Ga7AlN4P4 (P3m1)
functional: PET-OMat-S (machine-learned potential)
stiffness matrix element C44: 48.19 GPa
VRH Poisson's ratio: 0.260
hardness (Vickers, empirical estimate): 8.484 GPa
polycrystalline longitudinal sound velocity: 6.212 km/s
polycrystalline transverse sound velocity: 3.539 km/s
θD from elastic constants: 464.0 K

As4Te3 (R-3m), (0001)-plane biaxial strain: +1.6%, cell clamped out of plane
functional: OFR2
electronic density of states near the Fermi level (within about 0.2 eV): 0.061 states/eV per atom